First-principles data

At the HSE06 on r2SCAN geometries level, an O atom (bonded to 3 In and 1 Zn; 2.98 Å from the defect) at an O vacancy holding two H (charge +2; as one H on metal and a hydroxyl; the missing O was bonded to 1 In, 1 Ga and 1 Zn; nearest metals Ga at 1.8 Å, In at 2.4 Å, Zn at 2.5 Å, Zn at 3.0 Å and Ga at 3.6 Å) in a-InGaZnO4 (remark: such values missed their lab check; a learned potential made the glass) shows a ¹⁷O C_Q of -3.58 MHz.